First-principles data

compound, system, method, remark, result
polar AbA BcB configuration of parallel bilayer MoS2, "biaxially strained by -2%, stacking written from the bottom layer up, anion sites capitalized", r2SCAN+rVV10, not checked against measurements, theoretical bandgap energy 1.59 eV
polar orthorhombic (Pca21) Hf0.5Zr0.5O2 with Al on 6.25% of the cation sites and compensating vacancies on 1.56% of the O sites, "stress-free, one quasi-random Hf15Zr15Al2O63 cell", HSE06, not checked against measurements, average ion-clamped dielectric constant ε∞ 4.46
a free-standing (100) film of 6 cation layers cut from antipolar orthorhombic (Pbca) HfO2, "indexed on a 10.0 × 5.2 × 5.0 Å cell, with 2 NH3 taken up on each face per 26 Å² cell", r2SCAN+rVV10, not checked against measurements; the lowest empty level may be a vacuum state; sensitive to the arrangement of H; the k-mesh can miss a band edge, electron affinity averaged over both surfaces 0.54 eV; theoretical bandgap energy (counting any surface states) 4.31 eV
one Au atom on free-standing monolayer 1H-WSe2 with one W vacancy, where it lands from above, r2SCAN+rVV10, this method missed its lab check, "signed height from the midplane of the layer, positive above 0.49 Å"
OSG (SiCOH) with two methyl groups per three Si atoms (modeled as Si27C18O45H54), "one He atom, at the minimum-energy site of one simulation cell, centre 2.83 Å from the closest atom of the guest-free glass, closest contact He···H = 2.83 Å", r2SCAN on r2SCAN+rVV10 geometries, not checked against measurements; the glass is a bond-switching model, "E_sol (vs. free gas, < 0 if bound) -0.01 eV"
amorphous InGaZnO4 of low density (5.53 g/cm³), "O atom (bonded to 3 In and 1 Zn; 3.10 Å from the defect) at an O vacancy (charge +2; the missing O was bonded to 1 In, 1 Ga and 2 Zn; nearest metals Ga at 2.4 Å, In at 2.5 Å, Zn at 2.5 Å, Zn at 2.8 Å and Ga at 3.2 Å)", LAK on r2SCAN geometries, such values missed their lab check; a learned potential made the glass, ¹⁷O C_Q 2.03 MHz
aqueous [In(C2H3O2)2(H2O)4]⁺, "octahedral, singlet, ligand bound by 2 carboxyl O; ligand, in any protonation state: acetate", B3LYP-D4/C-PCM with 12 explicit outer waters, -, mean indium–carboxyl oxygen bond length 2.175 Å; average In–OH₂ bond length 2.204 Å; number of H-bonds donated to outer-shell waters 6; nHB accepted from outer-shell waters 4
I2 stacking fault on (0001) in a random wurtzite Al0.917Sc0.083N alloy, solute atoms not allowed to segregate, r²SCAN, this method missed its lab check, specific fault energy 271 mJ/m²